Task: estimate the DFT (r2SCAN) result for a neutral vacancy on the vanadium sublattice in vanadium diselenide in P$\bar{3}$m1, trigonal (24-atom supercell at +1.5% (0001) epitaxial strain).
Answer: electronic density of states near the Fermi level (within about 0.4 eV) 0.542 states/eV per atom, electron spin polarization in an energy window around E$_{F}$ 18.60 %, net magnetic moment of the simulation cell (spin only) 2.765 Bohr magnetons and largest single-site spin moment (m$_{max}$) 1.159 Bohr magnetons

Task: estimate the DFT (LDA) result for a neutral vacancy on the molybdenum sublattice (site 1 of 2) in MoSi$_{2}$C$_{3}$ in P3m1, trigonal (supercell of 48 atoms).
Answer: electronic density of states near the Fermi level (within about 0.4 eV) 0.239 states/eV per atom

Task: estimate the DFT (PBEsol) result for Hf substituting for Zr in Zr2CSe in R-3m (1 in 14) (remark: doubtful).
Answer: electronic density of states near the Fermi level (within about 0.4 eV) 0.311 states/eV per atom

Task: estimate the r²SCAN+rVV10 result for a selenium dopant on a tellurium site (next to 2 Pt and 1 Zr) in ZrPtS$_{2}$Te$_{2}$ in Pm, monoclinic (on 1 of 8 sublattice sites).
Answer: electronic density of states near the Fermi level (within about 0.4 eV) 0.192 states/eV per atom

Q: What does DFT (PBEsol) give for a germanium dopant on an antimony site in Ba$_{2}$Cu$_{2}$PSb in P$\bar{6}$m2, hexagonal (on 1 of 4 sublattice sites)?
A: The electronic density of states near the Fermi level (within about 0.4 eV) is 0.269 states/eV per atom.

Task: estimate the DFT (PBE) result for TiNb$_{3}$Co$_{8}$ in P$\bar{4}$m2, tetragonal.
Answer: electronic density of states near the Fermi level (within about 0.4 eV) 1.463 states/eV per atom

Q: What does DFT (r2SCAN) give for a neutral cadmium antisite on the zinc site in Cd$_{3}$Zn$_{2}$O$_{5}$ in R$\bar{3}$m, rhombohedral (supercell of 30 atoms)?
A: The electronic density of states near the Fermi level (within about 0.4 eV) is 0.009 states/eV per atom.

Task: estimate the DFT (PBE) result for Nb$_{4}$CP$_{3}$ in P3m1, trigonal.
Answer: electronic density of states near the Fermi level (within about 0.4 eV) 0.493 states/eV per atom

Q: What does DFT (PBE) give for Y$_{3}$Se$_{2}$S in Immm, orthorhombic?
A: The electronic density of states near the Fermi level (within about 0.4 eV) is 0.430 states/eV per atom.

Q: What does DFT (LDA) give for neutral hydrogen at an interstitial site in MoSi2-type Hf$_{2}$Cu (27-atom supercell at -0.8% (001) epitaxial strain)?
A: The electronic density of states near the Fermi level (within about 0.4 eV) is 0.616 states/eV per atom.

Task: estimate the vdW-DF2 result for WGeSi in I4mm, tetragonal.
Answer: electronic density of states near the Fermi level (within about 0.4 eV) 0.213 states/eV per atom

Task: estimate the RPBE result for a tantalum dopant on a hafnium site in HfNbN$_{2}$ in P3m1, trigonal (on 1 of 9 sublattice sites).
Answer: electronic density of states near the Fermi level (within about 0.4 eV) 0.332 states/eV per atom

Task: estimate the DFT (PBE) result for a germanium dopant on an aluminum site (4-fold site) in RuCoAl$_{4}$ in R$\bar{3}$m, rhombohedral (25% Ge substitution).
Answer: electronic density of states near the Fermi level (within about 0.4 eV) 0.522 states/eV per atom

Task: estimate the DFT (PBEsol) result for Ti substituting for Cr in Cr3Si in Pm-3n (1 in 24).
Answer: electronic density of states near the Fermi level (within about 0.4 eV) 0.659 states/eV per atom

Q: What does DFT (PBE) give for an arsenic dopant on a silicon site (next to 1 Pd, 5 Pt and 2 Si) in Pt$_{3}$PdGeSi$_{3}$ in Pm, monoclinic (on 1 of 12 sublattice sites)?
A: The electronic density of states near the Fermi level (within about 0.4 eV) is 0.273 states/eV per atom.

Q: What does PW91 give for Pb substituting for In in rock-salt InN in Fm-3m (1 in 16)?
A: The electronic density of states near the Fermi level (within about 0.4 eV) is 0.067 states/eV per atom.